Calculations on HCOO(ads) → HCO(ads) + O(ads) on the Rh(100) surface with rev-vdW-DF2 (remark: this method missed its lab check) yield an E<sub>a</sub> from the adsorbed reactant of 0.89 eV.

With G0W0@ωB97X-D3(BJ)//ωB97X-D3(BJ), we obtain for gaseous Cd(OH) (name: hydroxocadmium) (remark: not checked against measurements) an E<sub>B</sub> of occupied level 1 (numbered from the HOMO, degenerate levels grouped) of 8.3 eV, an E<sub>B</sub> of occupied level 2 (numbered from the HOMO, degenerate levels grouped) of 10.2 eV, an E<sub>B</sub> of occupied level 3 (numbered from the HOMO, degenerate levels grouped) of 10.4 eV, an E<sub>B</sub> of occupied level 4 (numbered from the HOMO, degenerate levels grouped) of 11.3 eV, an E<sub>B</sub> of occupied level 5 (numbered from the HOMO, degenerate levels grouped) of 14.3 eV and an E<sub>B</sub> of occupied level 6 (numbered from the HOMO, degenerate levels grouped) of 18.2 eV.

With RPBE on rescaled r2SCAN geometries, we obtain for a freestanding 1.24-nm-thick (010)-oriented thin film of TiSi<sub>2</sub> (Fddd) (with a the shortest axis and c the longest, 18 atomic layers, both faces Si-terminated and cut 0.72 Å above the next Ti layer, with 4.9 O atoms/nm² adsorbed in an ordered layer on the top face) a DOS at E<sub>F</sub> per conductor atom of 0.423 states/(eV atom).

With LAK on r2SCAN geometries, we obtain for a Ga atom (bonded to 4 O; 3.53 Å from the defect) at an O vacancy holding one H (charge +1; as H on metal; the missing O was bonded to 1 In and 2 Ga; nearest metals Ga at 1.9 Å, In at 2.2 Å, Ga at 2.4 Å, Ga at 2.9 Å and Ga at 3.5 Å) in In-Ga-O in the amorphous phase (In:Ga at. ratio 1:1) (remark: such values missed their lab check; a learned potential made the glass) a nuclear quadrupole coupling constant C_Q of ⁷¹Ga of 14.9 MHz.

With r2SCAN-D4/SMD//B3LYP-D4, we obtain for the cleavage of the Ta–O bond by HF in water for the TaO(OH)<sub>2</sub>-OTaO(OH)<sub>2</sub> cluster model of Ta<sub>2</sub>O<sub>5</sub> (6 further explicit waters, etchant at 1 mol/L, a path on which the metal first binds the new group) (remark: this method missed its lab check; includes the metal's uptake of water; the metal may hold too few waters; forms with a further bridge, which can be much lower, were left out) a relative Gibbs energy of the pre-reactive complex (25 °C, separated reactants as zero) of -107.1 kJ mol⁻¹, a Gibbs free energy of the first transition state (Ta-F bond formation and 2 H transfers) relative to the separated reactants at 25 °C of -78.2 kJ mol⁻¹, a ΔG for forming the first intermediate, with the bond unbroken and a new non-water ligand on the metal, from the separate reactants at 25 °C of -138.0 kJ mol⁻¹, a Gibbs free energy change from the isolated reactants to the second transition state (hydrogen transfer) at 25 °C of -101.1 kJ mol⁻¹, a free energy of intermediate 2, with the bond unbroken and a new non-aqua ligand on the metal centre, relative to the isolated reactants at 25 °C of -114.2 kJ mol⁻¹ and a ΔG(separated reactants → Ta-O cleavage TS3) at 25 °C of -76.3 kJ mol⁻¹.

With DD-PBE0, we obtain for interstitial H in non-crystalline Ga-Sn oxide of metal ratio Ga:Sn = 1:1 (mean over sites) (remark: a learned potential made the glass; not checked against measurements) a lowest single-hop oxygen-to-oxygen proton migration barrier, charge +1 of 0.69 eV.

Calculations on Re interstitial in a-NbN (relaxed from the largest voids, mean over sites) with PBEsol on r2SCAN geometries (remark: not checked against measurements; a learned potential made the glass; the glass settled further at some sites) yield a solution energy relative to bulk Re of 1.28 eV.

With harmonic transition-state theory on optB88-vdW//rev-vdW-DF2, we obtain for Hf(NH<sub>3</sub>)Cl<sub>3</sub>* dissociation into HfCl<sub>3</sub>* and NH<sub>3</sub>* on the Hf/N-terminated HfN(100) surface (remark: the same calculation in rev-vdW-DF2 missed its lab check on barriers) a log10 k<sub>f</sub>(200 °C) in s⁻¹ of 6.5, a log10 k<sub>f</sub>(300 °C) in s⁻¹ of 7.5, a log10 k<sub>f</sub>(400 °C) in s⁻¹ of 8.2 and a 300 °C reverse rate constant per site at unit coverages, log10(k/s⁻¹) of 8.8.

Calculations on Y-doped polar orthorhombic HfO<sub>2</sub> (Pca2₁) with Y on 6.25% of cation sites and charge-compensating vacancies on 1.56% of O sites (clamped to the polar phase's (001) plane at +3% biaxial strain, in its own lowest orientation, one quasi-random Hf30Y2O63 cell) with PBEsol (remark: not checked against measurements) yield a min(a<sub>pc</sub>, b<sub>pc</sub>, c<sub>pc</sub>) of 4.945 Å, an intermediate pseudocubic lattice constant of 5.184 Å and a longest cell edge in the pseudocubic setting of 5.398 Å.

With HSE06 on r2SCAN geometries, we obtain for BeSe (F-43m) (in shear on (111) along [1-10], other stresses relaxed) (remark: on a coarse k-mesh that may miss the band edges) a band gap at the r2SCAN maximum stress of 1.51 eV.

With HSE06 ΔSCF on r2SCAN geometries, we obtain for an O atom (neighbours Ga at 1.85 Å (which has 4 O), Ga at 1.94 Å (4 O), Ga at 2.05 Å (5 O); H at 2.25 Å; 2.25 Å from the defect) at interstitial H (charge -1; as H on metal; nearest metals Zn at 1.6 Å, Ga at 1.8 Å, Ga at 2.7 Å, Ga at 2.8 Å and Ga at 2.8 Å) in Ga-Zn-O in the amorphous phase (Ga:Zn at. ratio 5:1) (remark: not checked against measurements; a learned potential made the glass; usually not the lowest form at this charge; without the cell's charged background, about 0.2 eV higher per unit of positive charge) a ΔE<sub>B</sub>(O 1s) with respect to the pristine-film O average of -0.49 eV.

Calculations on a 3-atom Mg cluster on Co(0001) (unreacted with the surface) with RPBE (remark: the same calculation in r2SCAN+rVV10 missed its lab check; the program warned about an electronic state) yield an energy difference between heaped or upright and flat-lying structures (former minus latter) of 2.63 eV.

With r2SCAN molecular dynamics, we obtain for one impact of a neutral 75 eV Ar atom on β-Si<sub>3</sub>N<sub>4</sub>(0001), bare and reconstructed (incident along the normal, aimed at a point 0.1 Å from the highest Si atom, on a line that passes 0.10 Å from Si 0.6 Å below the top and 1.66 Å from N at the top, slab at 0 K, at the moment of the greatest force on the projectile) (remark: one trajectory, not a mean) a force acting on the projectile of 140.6 eV/Å, an internuclear distance between the projectile and the closest Si atom of 1.23 Å and a kinetic energy of the projectile of 24.77 eV.

Calculations on the reaction CoI(CO)<sub>3</sub>(g) + e⁻ → Co(CO)<sub>3</sub>⁺(g) + I⁻(g) + e⁻ with CCSD(T)//ωB97X-D3(BJ) (remark: not checked against measurements; some of this molecule's thresholds have a large triples correction; a ground state's spin is unsure) yield an E<sub>th</sub> (thermochemical, 0 K) of 6.74 eV.

Calculations on the vapor-phase ligand metathesis of NbH<sub>3</sub>F<sub>2</sub> with SiH<sub>4</sub> giving NbH<sub>4</sub>F and SiH<sub>3</sub>F with ωB97X-D3(BJ) yield a first reactant's reacting Nb–F bond length of 1.85 Å, a MBO of the reacting Nb–F bond in reactant 1 of 0.96, a Hirshfeld partial charge on the Nb atom of the first reactant of 0.81 e, a Si–H bond length (reacting bond, second reactant) of 1.48 Å, a Si-H Mayer BO (reacting bond, reactant 2) of 0.96 and a Hirshfeld partial charge on the Si atom of the second reactant of 0.29 e.

With r2SCAN, we obtain for the point defect Rh<sub>Ti</sub> in AlTiN<sub>2</sub> (I4<sub>1</sub>/amd) (an ordered alloy) a Rh Bader charge of 0.79 e, a μ(Rh) of 0.65 μB, a defect relaxation volume of 2.1 Å³ and a shortest rhodium-nitrogen distance of 2.11 Å.

Calculations on GaAlAs2 (P-4m2) with Se on 1.56% of the As sites (3.4×10²⁰ cm⁻³) (ordered alloy, periodic array of neutral dopants, at the undoped r2SCAN lattice, no spin-orbit coupling) with r2SCAN (remark: not checked against measurements; the sampled k-points may miss some valleys) yield a Fermi level position above the CBM (pristine host, same electron density, compensating jellium) of 0.355 eV.

Calculations on the Zr<sub>Si</sub>–Zr<sub>Si</sub> complex in quartz (SiO<sub>2</sub>) (P3<sub>2</sub>21) (net spin 1 μB at charge +1 and 0 μB at charge 0) with DD-r2SCAN (remark: it has rearranged away from the named sites; the pair isn't bound at some charges; such values missed their lab check) yield a relaxation energy in charge state +1, from the equilibrium geometry of charge state 0 of 2.26 eV and a relaxation energy in charge state 0, from the equilibrium geometry of charge state +1 of 2.40 eV.

With harmonic transition-state theory on r2SCAN+rVV10//rev-vdW-DF2, we obtain for decomposition of SiCl<sub>2</sub>* to SiCl* + Cl* on Ni/Si-terminated NiSi(111) preloaded with 3.5 Cl/nm² (1.16 nm² cell) (remark: the same calculation in rev-vdW-DF2 missed its lab check on clean surfaces' barriers; the saddle has no imaginary mode on a rigid slab; the surface itself rearranges) a log10 k<sub>f</sub>(200 °C) in s⁻¹ of 10.6, a log10 k<sub>f</sub>(300 °C) in s⁻¹ of 10.9, a log10 k<sub>f</sub>(400 °C) in s⁻¹ of 11.2 and a 300 °C reverse rate constant per site at unit coverages, log10(k/s⁻¹) of 4.6.

Calculations on one CO molecule on free-standing monolayer 1H-MoS2 with a vacancy of one Mo and all its six S neighbours (in its physisorption well) with rev-vdW-DF2 on r2SCAN+rVV10 geometries (remark: the molecule can also react with the sheet) yield a net spin magnetisation of 6 μB.

Calculations on the point defect Hg<sub>Al</sub> in corundum (Al<sub>2</sub>O<sub>3</sub>) (charge 0, spin 1/2, about C1 symmetry, nucleus: O with 3 Al at 1.83 to 1.96 Å and 1 Hg at 2.28 Å, 2.69 Å from the atom with the most spin) with HSE06 yield a ¹⁷O isotropic hyperfine coupling constant of -13.6 MHz, a ¹⁷O anisotropic HFCC A<sub>aniso</sub> (A∥ = A<sub>iso</sub> + 2A_aniso) of -14.5 MHz, a ¹⁷O nuclear quadrupole coupling e²Qq/h of 1.90 MHz, an EFG asymmetry (V<sub>xx</sub> − V<sub>yy</sub>)/V<sub>zz</sub> of 0.71, a net spin within the atom's Voronoi cell of 0.081 electrons and an integrated s spin density inside the atomic PAW sphere of 0.002 electrons.

With r2SCAN on HSE06 geometries, we obtain for the Cu<sub>Zn</sub>–Li<sub>Zn</sub> complex in ZnO (charge -1, spin 1/2, about Cs symmetry, nucleus: Zn with 4 O at 1.97 to 1.98 Å, 3.25 Å from the atom with the most spin, mean of 2 alike) (remark: the isotropic part lacks core polarization) an isotropic part of the zinc-67 hyperfine coupling of 0.48 MHz and an axial hyperfine parameter b(⁶⁷Zn) (where A∥ = a + 2b) of 0.56 MHz.

Calculations on the vapor-phase oxidative addition (OA) step Mo(CH<sub>2</sub>CHCHCH<sub>2</sub>)<sub>2</sub> + HI → MoH(CH<sub>2</sub>CHCHCH<sub>2</sub>)<sub>2</sub>I with r2SCAN-D4//ωB97X-D3(BJ) (remark: the same calculation in ωB97M-V missed its lab check on activation energies) yield a H(TS) − H(separated reactants) at 298 K on the triplet (S = 1) surface of -2.3 kJ mol⁻¹.

Calculations on the aqueous oxidation of the Si-Si bond of SiH2(OH)-SiH3 (a cluster model of silicon) by H2O2 with HCl (3 further explicit waters, etchant at 1 mol/L, its parts already together, multistep oxidation) with ωB97M-V/C-PCM//B3LYP-D4 (remark: this method missed its lab check) yield a largest free energy barrier at 25 °C measured from the reactants or any preceding minimum of 91.2 kJ mol⁻¹ and a log10 of the pseudo-first-order Eyring rate constant per bond in s⁻¹ at 25 °C and 1 mol/L preassociated etchant of -3.2.